Simulation summary

We ran LDA on Cu4SbAs (P4mm) (remark: doubtful: it includes the strain energy of another functional's geometry) and found that its heat of formation is 0.04 eV/atom.

We ran PET-MAD-S 1.6 (machine-learned potential) on ZrSi<sub>3</sub>C<sub>2</sub>Ge<sub>2</sub> (Pmm2, orthorhombic) and found that its heat of formation is 0.12 eV/atom.

We ran PET-OMat-S (machine-learned potential) on Co2Pd2SiGe (Pm) and found that its heat of formation is -0.38 eV/atom.

When ordered PtGe<sub>0.25</sub>Si<sub>0.75</sub> (Pm, monoclinic) is calculated with PET-OMAD-S (machine-learned potential), the heat of formation is -0.68 eV/atom.

We ran PBEsol on Nb2TaGeO8 (Pmm2) and found that its heat of formation is -2.32 eV/atom.

When Al<sub>3</sub>B<sub>5</sub>N<sub>8</sub> (Pmm2, orthorhombic) is calculated with LDA (remark: doubtful: it includes the strain energy of another functional's geometry), the heat of formation is -1.07 eV/atom.

When ordered Sc<sub>0.5</sub>Al<sub>0.5</sub>N (R-3m, rhombohedral) (R-3m order with 38% unlike pairs) is calculated with PBEsol, the heat of formation is -1.66 eV/atom.

When FeRh<sub>2</sub>Ni (P-6m2, hexagonal) is calculated with PET-OMat-S (machine-learned potential), the heat of formation is 0.02 eV/atom.